Computed values

compound  case  functional  remark  result
F on the S sublattice in 2D Janus WSSe (2H, free-standing monolayer)  -  HSE06 hybrid DFT  such sites, shapes and spins missed their lab check  total magnetic moment (spin only) in charge state +1 0.0 μB; nearest-neighbour F–W distance in charge state +1 2.22 Å; net atomic charge of F from Bader analysis, charge state +1 -0.74 e; total magnetic moment (spin only) in charge state 0 1 μB; nearest-neighbour F–W distance in charge state 0 2.14 Å; net atomic charge of F from Bader analysis, charge state 0 -0.75 e
gaseous CrBr4  name: chromium tetrabromide  CCSD(T)//ωB97X-D3(BJ)  not checked against measurements; a large triples correction  vertical ionization potential 9.68 eV; vertical electron affinity 3.37 eV; adiabatic electron affinity (EA_a) 3.94 eV; VDE of the anion 4.54 eV
gas-phase dissociation AlH2(nPr)⁻ → AlH2⁻ + nPr  -  ωB97M-V//ωB97X-D3(BJ)  not checked against measurements  dissociation energy (T = 0 K) 2.37 eV
one Cr atom on free-standing monolayer 1H-MoS2 with a vacancy of one Mo and all its six S neighbours  where it lands  r2SCAN+rVV10  -  Bader effective charge of Cr, positive for electron loss 0.55 e; Hirshfeld spin moment of Cr 3.98 μB; M_tot 0 μB; nearest-neighbor Cr–Mo distance 3.01 Å